| compound | symmetry | system | functional | remark | result |
|---|---|---|---|---|---|
| Ga2B4As3Sb3 | P3m1 | neutral point defect Vac_Sb (site 3 of 3), 36-atom cell | DFT-HSE06 | - | calculated E_LUMO − E_HOMO 0.000 eV; largest on-site spin moment 0.061 μ_B |
| HgSb2 | I4_1/amd | (110) surface, 4.1 Å film | rMS-RPBEl | - | E_vac − E_CBM 3.46 eV |
| BaVS3 | Cmc2_1 | (010) surface, 11.4 Å film | DFT-r2SCAN | doubtful: this method may have relaxed the cell to another structure than the given one | net spin moment 0.20 Bohr magnetons per atom |
| LaRuIrP2 | I-4m2 | - | r2SCAN+SOC | - | average volume per atom 18.0 Å3/atom |
| MnAlF5 | Cmcm | Ga substituting for Al, 1 in 6 | evGW@r2SCAN | - | calculated width of the largest electronic gap close to EF 8.925 eV; calculated E_LUMO − E_HOMO 8.925 eV |
| Sr2RuAlO6 | Fm-3m | - | DFT-r2SCAN | not the ground state | largest on-site spin moment 1.963 μ_B |
| WMo2Al8 | C2/m | (100) surface, 9.0 Å film | DFT-HSE06 | - | calculated band-gap energy 0.00 eV |
| Mg3Cd2Zn3O8 | Cm | point defect S_O (site 4 of 8), 1 in 16 | DFT-HSE06 | - | calculated width of the largest electronic gap close to EF 2.251 eV; calculated E_LUMO − E_HOMO 2.251 eV |
| CaY2InN | P4/mmm | - | PET-OMAD-S (machine-learned potential) | - | Hill shear modulus 57.90 GPa; Hill-averaged Young's modulus 139.1 GPa; C11 153.4 GPa; C12 53.87 GPa; C13 40.48 GPa; C33 128.0 GPa |
| CuInGa3 | P2_1/m | (010) surface, 7.8 Å film | DFT (LDA) | - | work function φ 4.34 eV |
| CsK2RhO2 | I4/mmm | neutral point defect K_Cs, 30-atom cell | DFT-r2SCAN | - | calculated width of the largest electronic gap close to EF 1.682 eV; calculated E_LUMO − E_HOMO 1.682 eV |
| YIr2B2 | Fddd | (010) surface, 9.2 Å film | HSE12 | doubtful: it includes the strain energy of another functional's geometry | E_surf 2.08 J m-2 |
| Mg2NiCu3 | R-3m | - | HSE03 | - | average DOS within approximately ±0.4 eV of the Fermi level 0.290 states/eV per atom |
| MnTe2S6 | C2/m | neutral point defect Te_i, 27-atom cell | rVV10 | doubtful: the moment doesn't fit the electron count, so bands are partly filled on this k-mesh | total spin magnetic moment of the cell 8.702 μ_B; largest on-site spin moment 2.711 μ_B |
| Ca2Ni2OF11 | P1 | middle pair | DFT (LDA) | - | total spin magnetic moment of the cell 0.000 μ_B; largest on-site spin moment 0.000 μ_B |
| TiPdSi | Pnma | - | r2SCAN+D3(BJ) | - | average volume per atom 14.4 Å3/atom |
| Co5Cu2 | P3m1 | point defect Ni_Co (site 5 of 10), 3.33% Ni | DFT-PBEsol | - | a 2.464 Å; lattice parameter c 28.35 Å; average bond length at the dopant site (12 nearest neighbors) 2.454 Å; ΔV_atom/V_atom 0.023 % |
| Ni2SiO4 | Fd-3m | Cu substituting for Si, 1 in 4 | EV93 | - | total spin magnetic moment of the cell 13 μ_B; largest on-site spin moment 1.509 μ_B |
| MgGd3AlS7 | P6_3 | neutral point defect Al_i, 24-atom cell | DFT-HSE06 | - | calculated width of the largest electronic gap close to EF 1.949 eV; calculated E_LUMO − E_HOMO 0.156 eV; total spin magnetic moment of the cell 43 μ_B; largest on-site spin moment 7.226 μ_B |
| SnPtSe4 | P-3m1 | - | r2SCAN+D3(BJ) | - | a 3.773 Å; lattice parameter c 22.90 Å |
| V3Au2 | I4/mmm | (110) surface, 6.5 Å film | PET-MAD-S 1.6 (machine-learned potential) | - | E_surf 1.78 J m-2 |
| GeS2 | P42/nmc | Cr substituting for Ge, 1 in 8 | SevenNet-l3i5+D3(BJ) (machine-learned potential) | - | substitutional energy 0.09 eV |
| TiCuSn4 | P4/mcc | (101) surface, 6.3 Å film | DFT-PBEsol | - | average DOS within approximately ±0.2 eV of the Fermi level 0.681 states/eV per atom |
| CdSbO2Cl | P2_1/m | (110) surface, 13.2 Å film | DFT-HSE06 | - | calculated band-gap energy 3.49 eV |